DFT results

initially adsorbate-free Cu(111) slab with O added at an areal density of 6.1 nm⁻², recoil ejection of Cu from the surface, θ = 0° kick along the outward normal to Cu, 7.139 eV, anchored by 9 Cu-Cu and 1 Cu-O bonds, 1.13 Å below the highest atom, 0.66 nm² cell, 0 K, single trajectory
functional: r2SCAN molecular dynamics
force pulling the Cu atom back toward the surface at 98.34 fs: 2.01 eV/Å
force pulling the Cu atom back toward the surface at 122.34 fs: 1.58 eV/Å
force pulling the Cu atom back toward the surface at 158.34 fs: 0.20 eV/Å